- ε-AuSn2, (100) surface, 3.5-Å-thick slab: PBEsol surface formation energy 0.60 J/m²
- TiTaAl2 (Pmmm), (110) surface, 6.9-Å-thick slab: PBEsol surface formation energy 2.01 J/m²
- LiSi2N3 (Cmc21), (110) surface, 9.2 Å film: MACE-MPA-0 (machine-learned potential) surface formation energy 1.78 J/m²
- CoNiAl2 (P21), (001) surface, 9.1-Å-thick slab: PET-OMat-S (machine-learned potential) surface formation energy 2.46 J/m²
- VAuZn2 (P4/mmm), (110) surface, 5.8 Å film: PET-OMAD-S (machine-learned potential) surface formation energy 1.44 J/m²
- Li3InGa (R3m), (11-20) surface, 6.9-Å-thick slab: RPBE surface formation energy 0.65 J/m²
- Pb2SeTe (C2/m), (100) surface, 7.2-Å-thick slab: MACE-MPA-0 (machine-learned potential) surface formation energy 0.29 J/m²
- beta-BaZn2As2 (I4/mmm), (101) surface, 3.9 Å film: PET-OMAD-S (machine-learned potential) surface formation energy 0.58 J/m²
- GeSiO4 (P21/c), (001) surface, 4.7 Å film: RPBE (remark: doubtful: it includes the strain energy of another functional's geometry) surface formation energy 1.11 J/m²
- Na2LiSn (P63/mmc), (10-10) surface, 4.3-Å-thick slab: PET-OMat-S (machine-learned potential) surface formation energy 0.45 J/m²
- ZrTa2C3 (Immm), (001) surface, 9.6-Å-thick slab: PBE surface formation energy 3.66 J/m²
- CoNi2Al3 (P4/mmm), (110) surface, 4.0-Å-thick slab: MEAM (force field) surface formation energy 1.45 J/m²
- HfZr2TiN2 (Amm2), (010) surface, 15.2-Å-thick slab: optB88-vdW (remark: doubtful: it includes the strain energy of another functional's geometry) surface formation energy 2.49 J/m²
- CdZnS2 (P3m1), (11-20) surface, 3.9-Å-thick slab: PET-MAD-S 1.6 (machine-learned potential) surface formation energy 0.36 J/m²
- fluorite-type NiSi2, (110) surface, 15.2-Å-thick slab: PBE (remark: doubtful: it includes the strain energy of another functional's geometry) surface formation energy 1.02 J/m²
- Na4SSe (P4/mmm), (101) surface, 7.7-Å-thick slab: AM05 surface formation energy 0.24 J/m²
- Al3Sb2As (P3m1), (11-20) surface, 4.3-Å-thick slab: SCAN (remark: doubtful: it includes the strain energy of another functional's geometry) surface formation energy 0.56 J/m²
- bcc Fe (Im-3m), (111) surface, 5.7-Å-thick slab: PET-OMat-S (machine-learned potential) surface formation energy 2.78 J/m² [measured: Fe (Im-3m): mean surface energy 1.95 J/m² (in ultra high vacuum or helium)]
- Fe2Si (I4/mmm), (001) surface, 13.2-Å-thick slab: r2SCAN (remark: doubtful: it includes the strain energy of another functional's geometry) surface formation energy 2.32 J/m²
- Mg5Pb (P-62m), (10-10) surface, 9.6-Å-thick slab: PET-MAD-S 1.6 (machine-learned potential) surface formation energy 0.77 J/m²
- Zr2SiGe (Pmn21), (100) surface, 9.6-Å-thick slab: r²SCAN+D3(BJ) surface formation energy 2.01 J/m²
- CdHg2Te3 (Imm2), (010) surface, 6.9-Å-thick slab: AM05 (remark: doubtful: it includes the strain energy of another functional's geometry) surface formation energy 0.22 J/m²
- Pd4S (P-421c), (100) surface, 10.2 Å film: PET-MAD-S 1.6 (machine-learned potential) surface formation energy 1.43 J/m²
- MnP-type PdGe, (001) surface, 6.3-Å-thick slab: PBE surface formation energy 1.15 J/m²